Calculated properties

According to RPBE//r²SCAN+rVV10, the reaction O-H* + (O)2Si(OEt)2* → (O)3Si(OEt)* + EtOH (later ligand exchange; following O-H* + Si(OEt)4 → O-Si(OEt)3* + EtOH and then O-H* + O-Si(OEt)3* → (O)2Si(OEt)2* + EtOH; the grafted Si is bonded to two O of the surface) on amorphous SiO2 with 4.1 OH groups per square nanometer (1.45 nm² slab cell) (remark: not checked against measurements; one patch of a glass that a learned potential made) has an overall reaction energy to separated products, best site found of 1.04 eV.
According to rev-vdW-DF2, atomic oxygen incorporated interstitially just below the Si-terminated (10-12) facet of TaSi2 (O coverage of 1.0 atoms/nm², most favorable site at most 2.15 Å beneath the surface) has a vertical position of O above the clean surface's outermost atoms of -2.17 Å, a distance between O and the closest Si atom of 1.71 Å, a distance between O and the closest Ta atom of 2.12 Å and an AIM atomic charge q_O of -1.41 e.